Simulation summary

- titanium [R-3m]: r2SCAN meta-GGA reflectivity at 450 nm 53 %, reflectivity at 550 nm 56 %, reflectivity at 633 nm 60 %, reflectivity at 650 nm 60 %
- CeMn2I8 [C2/m]: r²SCAN+U+rVV10 VBM-referenced center of mass of the occupied I 5p partial DOS -1.52 eV
- MgAu2F12 (magnesium gold fluoride) [P-4m2]: r²SCAN+rVV10 shifted to the HSE06 gap direct absorption onset at α = 1 μm⁻¹ 3.64 eV, calculated absorption threshold measured from the band-gap energy 0.12 eV, direct absorption onset at α = 10 μm⁻¹ 3.88 eV, α at 589 nm (direct transitions only) 0.00 per μm, ideal PCE at 0.5 μm absorber thickness (direct transitions only) 0.8 %
- Rb2CeCl6 (rubidium cerium chloride) [P-3m1]: r²SCAN+rVV10 me* (DOS) 39 m_e, CB effective density of states at 300 K 6.2e+21 cm⁻³, energy difference between the first and second conduction bands 0.16 eV, effective hole mass 2.9 m_e, hole DOS mass mdh 4.9 m_e, valence-band effective DOS at 300 K 2.7e+20 cm⁻³
- intermetallic Cs2LiAlBi2 [Ibam]: r²SCAN+rVV10 calculated direct band gap 1.23 eV, calculated Eg (with SOC) 0.59 eV
- copper selenate [P-1]: r2SCAN meta-GGA shortest Se–O distance 1.65 angstrom, shortest Cu–O distance 1.90 angstrom
- Sc3ZnC [Imma]: r2SCAN meta-GGA volume-normalized absorption cross section of a small nanosphere in water (400–700 nm) 14 μm²/μm³, volume-normalized absorption cross section of a small nanosphere in water (700–1350 nm) 5.2 μm²/μm³
- B2CaO6Sr2 [R-3m]: r2SCAN meta-GGA Ca quadrupolar coupling magnitude 3.64 MHz, highest NQR transition frequency for Ca 0.779 MHz, Vzz(B) 2.77 ×10²¹ V/m², ηQ(B) 0.00, B quadrupolar coupling magnitude 2.72 MHz, highest NQR transition frequency for B 1.36 MHz
- CaMn2Si2 (calcium manganese silicide) [I4/mmm]: r2SCAN meta-GGA volume-normalized absorption cross section of a small nanosphere in water (400–700 nm) 14 μm²/μm³, volume-normalized absorption cross section of a small nanosphere in water (700–1350 nm) 3.2 μm²/μm³
- 2H-CuFeO2 [P63/mmc]: r²SCAN+U mean atoms-in-molecules (AIM) basin volume for Cu 14.7 Å^3, mean atoms-in-molecules (AIM) basin volume for Fe 7.6 Å^3, mean atoms-in-molecules (AIM) basin volume for O 11.7 Å^3
- C13H13N3O4 [Pc]: r²SCAN with spin–orbit coupling spin splitting of the valence band 0.00 meV, conduction-band spin splitting 0.00 meV
- intermetallic Nb3Fe8Ir [R3m]: r2SCAN meta-GGA shortest Fe–Fe distance 2.40 angstrom, shortest Nb–Fe distance 2.76 angstrom, shortest Fe–Ir distance 2.80 angstrom
- La5AuSe8 (lanthanum gold selenide) [I-4]: r²SCAN+rVV10 shifted to the HSE06 gap refractive index n (λ → ∞) 2.97, clamped-ion dielectric permittivity ε(∞) 8.84, n at 589 nm 3.79, zero-frequency electronic birefringence Δn(0) 0.143, birefringence at a wavelength of 589 nm 0.605, direct absorption onset at α = 1 μm⁻¹ 2.11 eV
- intermetallic TiRh4 [I4/m]: r2SCAN meta-GGA unscreened Drude plasma energy 3.91 eV, energy of the lowest-lying plasmon 9.55 eV, plasmonic quality factor −ε1/ε2 at 633 nm 0.42, solar absorptance of an opaque sample 27 %, visible light transmission (VLT) through a 10 nm film 8 %, width of the hyperbolic region 0.00 eV
- Ti4Nb4Mo3 [C2/m]: r2SCAN meta-GGA C46 -11.7 GPa
- BaPdZn2 [R-3m]: r2SCAN meta-GGA Fermi-level density of states 0.53 per eV per atom
- Ca3Mg2Pt3In [Amm2]: r2SCAN meta-GGA volume-normalized absorption cross section of a small nanosphere in water (400–700 nm) 27 μm²/μm³, volume-normalized absorption cross section of a small nanosphere in water (700–1350 nm) 5.6 μm²/μm³
- Ge3La2PPt4 [Pm]: r2SCAN meta-GGA shortest Pt–P distance 2.41 angstrom, shortest Pt–Ge distance 2.48 angstrom, shortest La–Pt distance 3.15 angstrom
- intermetallic ScHfZn [I4mm]: r2SCAN meta-GGA bulk modulus 91 GPa
- PbZrSiO5 [C2/c]: HSE06 hybrid DFT calculated band gap 4.7 eV
- Ca2Ni3PtSn4 [P-4m2]: r2SCAN meta-GGA electron occupation of the 3d subshell per nickel atom 9.0, normalized first moment of the occupied Ni 3d projected density of states about EF -1.74 eV, electron occupation of the 5d subshell per platinum atom 9.1, normalized first moment of the occupied Pt 5d projected density of states about EF -3.58 eV, electron occupation of the 5s subshell per tin atom 1.5, normalized first moment of the occupied Sn 5s projected density of states about EF -7.77 eV
- CoIr2NiTa2Zn2 [P-4m2]: r2SCAN meta-GGA G-modulus 60.0 GPa, Young modulus 166 GPa, Poisson coefficient 0.38, ρ_calc 14.6 g/cm^3, bulk modulus (K) 232 GPa, universal anisotropy index A^U 4.4
- CaPd2Si2 [I4/mmm]: r2SCAN meta-GGA unscreened Drude plasma energy 5.31 eV, lowest bare plasma energy over all polarisations 5.19 eV, energy of the lowest-lying plasmon 14.47 eV, plasmonic quality factor −ε1/ε2 at 633 nm 0.92, solar absorptance of an opaque sample 35 %, visible light transmission (VLT) through a 10 nm film 44 %
- MoMnB2 (molybdenum manganese boride) [Amm2]: r2SCAN meta-GGA C44 190 GPa, C55 196 GPa, C66 220 GPa